Computed values

CBr3F (Pnma), at 6 GPa
functional: r²SCAN+D3(BJ)
mh* (harmonic average over directions): 1.550 m_0

beta-TeO3
functional: PBEsol
mh* (harmonic average over directions): 2.758 m_0

rhombohedral indium gallium arsenide (InGa6As7) (R3)
functional: r²SCAN
mh* (harmonic average over directions): 0.106 m_0

LuGa3C3 (Cc)
functional: r²SCAN
mh* (harmonic average over directions): 0.885 m_0